Calculated properties

With DFT (r2SCAN), we obtain for Ta5Mn4Ni (P4/mmm) a Voigt–Reuss–Hill shear modulus of 101.7 GPa, a Hill Young's modulus E_H of 268.2 GPa, a single-crystal elastic constant C11 of 433.3 GPa, a single-crystal elastic constant C12 of 140.9 GPa, a single-crystal elastic constant C13 of 173.6 GPa and a single-crystal elastic constant C33 of 382.0 GPa.
With MACE-MPA-0 (machine-learned potential), we obtain for Nb5In11 (#99) a Voigt–Reuss–Hill shear modulus of 26.99 GPa, a Hill Young's modulus E_H of 74.07 GPa, a single-crystal elastic constant C11 of 127.2 GPa, a single-crystal elastic constant C12 of 108.0 GPa, a single-crystal elastic constant C13 of 71.65 GPa and a single-crystal elastic constant C33 of 121.6 GPa.
Calculations on Y4Pd3Pt (#123) with MACE-MPA-0 (machine-learned potential) yield a Voigt–Reuss–Hill shear modulus of 29.97 GPa, a Hill Young's modulus E_H of 80.45 GPa, a single-crystal elastic constant C11 of 124.9 GPa, a single-crystal elastic constant C12 of 65.58 GPa, a single-crystal elastic constant C13 of 64.40 GPa and a single-crystal elastic constant C33 of 126.1 GPa.
With PET-OMat-S (machine-learned potential), we obtain for CsRhS2 (#166) a Voigt–Reuss–Hill shear modulus of 31.56 GPa, a Hill Young's modulus E_H of 80.52 GPa, a single-crystal elastic constant C11 of 122.8 GPa, a single-crystal elastic constant C12 of 36.72 GPa, a single-crystal elastic constant C13 of 35.35 GPa and a single-crystal elastic constant C33 of 85.79 GPa.
With MACE-MPA-0 (machine-learned potential), we obtain for Sc5Pt4Zn (P4/mmm) a Voigt–Reuss–Hill shear modulus of 42.32 GPa, a Hill Young's modulus E_H of 113.2 GPa, a single-crystal elastic constant C11 of 150.4 GPa, a single-crystal elastic constant C12 of 100.6 GPa, a single-crystal elastic constant C13 of 95.91 GPa and a single-crystal elastic constant C33 of 155.1 GPa.
Calculations on CsNa2As (#160) with MACE-MPA-0 (machine-learned potential) yield a Voigt–Reuss–Hill shear modulus of 7.52 GPa, a Hill Young's modulus E_H of 18.57 GPa, an energy relative to the Pmmn phase of 22.56 meV per atom and a polycrystalline Poisson's ratio ν (Hill average) of 0.235.
Calculations on Sn2GePb (#122) with SevenNet-0 (machine-learned potential) yield a Voigt–Reuss–Hill shear modulus of 5.54 GPa, a Hill Young's modulus E_H of 15.74 GPa, a single-crystal elastic constant C11 of 41.22 GPa, a single-crystal elastic constant C12 of 32.52 GPa, a single-crystal elastic constant C13 of 27.81 GPa and a single-crystal elastic constant C33 of 38.66 GPa.
With PET-OMat-S (machine-learned potential), we obtain for Rh4AgCu (Amm2) a Voigt–Reuss–Hill shear modulus of 71.43 GPa, a Hill Young's modulus E_H of 190.2 GPa, a polycrystalline Poisson's ratio ν (Hill average) of 0.331, an aggregate compressional wave velocity V_P of 5.017 km/s, a shear sound speed (polycrystalline) of 2.521 km/s and an elastic Debye temperature θ_D of 346.3 K.
With DFT (PBEsol), we obtain for ordered Cd0.5Hg0.5Se (#115) a Voigt–Reuss–Hill shear modulus of 14.56 GPa, a Hill Young's modulus E_H of 39.94 GPa, a single-crystal elastic constant C11 of 76.33 GPa, a single-crystal elastic constant C12 of 32.93 GPa, a single-crystal elastic constant C13 of 46.51 GPa and a single-crystal elastic constant C33 of 62.17 GPa.
Calculations on Ta6MoW4Ru (#44) with MACE-MPA-0 (machine-learned potential) yield a Voigt–Reuss–Hill shear modulus of 111.7 GPa, a Hill Young's modulus E_H of 298.5 GPa, a polycrystalline Poisson's ratio ν (Hill average) of 0.336, an aggregate compressional wave velocity V_P of 5.231 km/s, a shear sound speed (polycrystalline) of 2.597 km/s and an elastic Debye temperature θ_D of 338.4 K.
With PET-OMat-S (machine-learned potential), we obtain for Mo3Rh2Ni (#187) a Voigt–Reuss–Hill shear modulus of 59.69 GPa, a Hill Young's modulus E_H of 164.6 GPa, a single-crystal elastic constant C11 of 280.5 GPa, a single-crystal elastic constant C12 of 224.3 GPa, a single-crystal elastic constant C13 of 161.2 GPa and a single-crystal elastic constant C33 of 386.5 GPa.
Calculations on Nb2Mn3Mo (#166) with SevenNet-0 (machine-learned potential) yield a Voigt–Reuss–Hill shear modulus of 40.78 GPa, a Hill Young's modulus E_H of 114.4 GPa, a single-crystal elastic constant C11 of 252.8 GPa, a single-crystal elastic constant C12 of 166.7 GPa, a single-crystal elastic constant C13 of 170.1 GPa and a single-crystal elastic constant C33 of 245.2 GPa.
With DFT (PBEsol), we obtain for antifluorite K2O (#225) a Voigt–Reuss–Hill shear modulus of 14.27 GPa, a Hill Young's modulus E_H of 37.13 GPa, a single-crystal elastic constant C11 of 67.38 GPa, a single-crystal elastic constant C12 of 12.98 GPa and a single-crystal elastic constant C44 of 8.98 GPa.
Calculations on NbAl4 (#87) with PET-MAD-S 1.6 (machine-learned potential) (remark: doubtful: the cell is unstable against strain in DFT) yield a Voigt–Reuss–Hill shear modulus of 57.88 GPa, a Hill Young's modulus E_H of 145.8 GPa, a single-crystal elastic constant C11 of 151.2 GPa, a single-crystal elastic constant C12 of 78.17 GPa, a single-crystal elastic constant C13 of 76.41 GPa and a single-crystal elastic constant C33 of 146.2 GPa.
With PET-MAD-S 1.6 (machine-learned potential), we obtain for In2AlAs3 (I4/mmm) a Voigt–Reuss–Hill shear modulus of 37.56 GPa, a Hill Young's modulus E_H of 95.56 GPa, a single-crystal elastic constant C11 of 117.0 GPa, a single-crystal elastic constant C12 of 61.59 GPa, a single-crystal elastic constant C13 of 31.91 GPa and a single-crystal elastic constant C33 of 144.3 GPa.
Calculations on ordered TiGa0.75Al0.25 (#25) (lattice parameters set to Zr4Ga3Al values) with PET-OMat-S (machine-learned potential) yield a Voigt–Reuss–Hill shear modulus of 22.53 GPa, a Hill Young's modulus E_H of 55.22 GPa, a polycrystalline Poisson's ratio ν (Hill average) of 0.225, an aggregate compressional wave velocity V_P of 3.749 km/s, a shear sound speed (polycrystalline) of 2.232 km/s and an elastic Debye temperature θ_D of 272.7 K.
With MACE-MPA-0 (machine-learned potential), we obtain for VW3N5 (#8) (remark: doubtful: it relaxed to a cell whose proportions differ from the given one's by over 8%) a Voigt–Reuss–Hill shear modulus of 67.43 GPa, a Hill Young's modulus E_H of 184.7 GPa, a polycrystalline Poisson's ratio ν (Hill average) of 0.369, an aggregate compressional wave velocity V_P of 5.315 km/s, a shear sound speed (polycrystalline) of 2.420 km/s and an elastic Debye temperature θ_D of 367.7 K.
Calculations on LiAgPb2Te2F2 (#115) with PET-MAD-S 1.6 (machine-learned potential) yield a Voigt–Reuss–Hill shear modulus of 13.34 GPa, a Hill Young's modulus E_H of 36.56 GPa, a single-crystal elastic constant C11 of 80.48 GPa, a single-crystal elastic constant C12 of 32.66 GPa, a single-crystal elastic constant C13 of 36.52 GPa and a single-crystal elastic constant C33 of 56.24 GPa.
With PET-MAD-S 1.6+D3(BJ) (machine-learned potential), we obtain for TeAsI (#156) a Voigt–Reuss–Hill shear modulus of 14.55 GPa, a Hill Young's modulus E_H of 36.22 GPa, a single-crystal elastic constant C11 of 57.75 GPa, a single-crystal elastic constant C12 of 16.91 GPa, a single-crystal elastic constant C13 of 10.18 GPa and a single-crystal elastic constant C33 of 32.86 GPa.
With SevenNet-0 (machine-learned potential), we obtain for NiPt2Cu4 (R3m) a Voigt–Reuss–Hill shear modulus of 33.86 GPa, a Hill Young's modulus E_H of 95.10 GPa, a single-crystal elastic constant C11 of 265.8 GPa, a single-crystal elastic constant C12 of 147.9 GPa, a single-crystal elastic constant C13 of 105.5 GPa and a single-crystal elastic constant C33 of 246.7 GPa.
With EAM (force field), we obtain for PdCoAu6 (I4/mmm) a Voigt–Reuss–Hill shear modulus of 35.29 GPa, a Hill Young's modulus E_H of 99.22 GPa, a single-crystal elastic constant C11 of 203.9 GPa, a single-crystal elastic constant C12 of 162.5 GPa, a single-crystal elastic constant C13 of 162.2 GPa and a single-crystal elastic constant C33 of 195.9 GPa.
Calculations on Sc6PSb5 (C2/m) with PET-MAD-S 1.6 (machine-learned potential) yield a Voigt–Reuss–Hill shear modulus of 43.88 GPa, a Hill Young's modulus E_H of 109.2 GPa, a polycrystalline Poisson's ratio ν (Hill average) of 0.244, an aggregate compressional wave velocity V_P of 5.015 km/s, a shear sound speed (polycrystalline) of 2.917 km/s and an elastic Debye temperature θ_D of 332.2 K.
With MACE-MPA-0 (machine-learned potential), we obtain for Fe4Pt3Ni (#47) a Voigt–Reuss–Hill shear modulus of 82.06 GPa, a Hill Young's modulus E_H of 216.4 GPa, a polycrystalline Poisson's ratio ν (Hill average) of 0.319, an aggregate compressional wave velocity V_P of 4.806 km/s, a shear sound speed (polycrystalline) of 2.481 km/s and an elastic Debye temperature θ_D of 347.3 K.
With GFN1-xTB (tight binding), we obtain for In4BP5 (#119) a Voigt–Reuss–Hill shear modulus of 22.48 GPa, a Hill Young's modulus E_H of 61.52 GPa, a single-crystal elastic constant C11 of 109.7 GPa, a single-crystal elastic constant C12 of 50.74 GPa, a single-crystal elastic constant C13 of 66.98 GPa and a single-crystal elastic constant C33 of 117.7 GPa.